DFT results

compound & functional & mean Bader charge per Cd atom [e] & mean Bader charge per Te atom [e] & mean Bader charge per Se atom [e] \\
\hline
random zinc-blende CdTe0.833Se0.167 alloy & DFT-r2SCAN & 0.65 & -0.62 & -0.82 \\